First-principles data

| compound | space group | system | theory | remark | result | measured |
|---|---|---|---|---|---|---|
| LiY3S3TeSe | P-6, hexagonal | - | revPBE | doubtful: it includes the strain energy of another functional's geometry | ΔH_f -1.46 eV atom⁻¹ | - |
| lithium tantalum niobium oxide (Li2TaNbO6) | R3, rhombohedral | - | HSE06@PBE | - | theoretical E_g (direct) 5.507 eV | - |
| yttrium scandium aluminum nitride (YScAlN3) | C2/c, monoclinic | - | PET-MAD-S 1.6 (machine-learned potential) | - | K_0 181 GPa | - |
| alpha-germanium monosulfide | - | [010] axis strained uniaxially by +2% | GW (G₀W₀@PBE) | - | theoretical VBM–CBM gap 1.42 eV | unstrained GeS (Pnma): band gap = 1.8 eV (300 K) |